Computed values

Al(iPr-amd)(CH3)2 adsorbed on Al/Cu-terminated θ-CuAl2(101), iPr-amd: N,N'-diisopropylacetamidinate; rev-vdW-DF2; ΔZPVE on adsorption: 0.03 eV; sum of net atomic Bader charges over the adsorbate: -0.40 e; adsorption-induced work function shift Δφ for a surface area of 1.88 nm² per adsorbate: -0.74 eV; maximum harmonic vibrational wavenumber of the adsorbate: 3087 cm⁻¹
Al(iPr-amd)Cl2/Ni2Al3(10-11) (Al-terminated), iPr-amd: N,N'-diisopropylacetamidinate; rev-vdW-DF2 (remark: some starts fell apart, so it may be short-lived); ΔZPVE on adsorption: -0.03 eV; sum of net atomic Bader charges over the adsorbate: -1.77 e; adsorption-induced work function shift Δφ for a surface area of 1.93 nm² per adsorbate: -0.07 eV; maximum harmonic vibrational wavenumber of the adsorbate: 3063 cm⁻¹
SiCl2F2* on Co/Si-terminated CoSi2(110); rev-vdW-DF2; ΔZPVE on adsorption: 0.02 eV; sum of net atomic Bader charges over the adsorbate: -0.04 e; adsorption-induced work function shift Δφ for a surface area of 1.21 nm² per adsorbate: -0.09 eV; maximum harmonic vibrational wavenumber of the adsorbate: 946 cm⁻¹
adsorbed CO on the Al-terminated ZrAl3(110) slab in the D0₂₃ structure; rev-vdW-DF2; ΔZPVE on adsorption: 0.06 eV; sum of net atomic Bader charges over the adsorbate: -0.71 e; adsorption-induced work function shift Δφ for a surface area of 1.47 nm² per adsorbate: 0.16 eV; maximum harmonic vibrational wavenumber of the adsorbate: 1805 cm⁻¹
Al(C2H5)3 on η2-CuAl(001), Al/Cu termination, axes chosen so that b < c < a; rev-vdW-DF2 (remark: some starts fell apart, so it may be short-lived); ΔZPVE on adsorption: 0.01 eV; sum of net atomic Bader charges over the adsorbate: -0.30 e; adsorption-induced work function shift Δφ for a surface area of 1.23 nm² per adsorbate: -0.36 eV; maximum harmonic vibrational wavenumber of the adsorbate: 3017 cm⁻¹
AlH(CH3)2* on Al/Ru-terminated RuAl(110); rev-vdW-DF2 (remark: some starts fell apart, so it may be short-lived); ΔZPVE on adsorption: 0.04 eV; sum of net atomic Bader charges over the adsorbate: 0.41 e; adsorption-induced work function shift Δφ for a surface area of 1.01 nm² per adsorbate: -0.29 eV; maximum harmonic vibrational wavenumber of the adsorbate: 3022 cm⁻¹
CH3OH adsorbed on Mo/Si-terminated tetragonal MoSi2(110); rev-vdW-DF2; ΔZPVE on adsorption: 0.06 eV; sum of net atomic Bader charges over the adsorbate: 0.00 e; adsorption-induced work function shift Δφ for a surface area of 1.25 nm² per adsorbate: -0.59 eV; maximum harmonic vibrational wavenumber of the adsorbate: 3574 cm⁻¹
Rh(acac)(cod) adsorbed on Rh(211), acac: acetylacetonate, cod: 1,5-cyclooctadiene; rev-vdW-DF2; ΔZPVE on adsorption: -0.16 eV; sum of net atomic Bader charges over the adsorbate: -0.49 e; adsorption-induced work function shift Δφ for a surface area of 1.78 nm² per adsorbate: -0.89 eV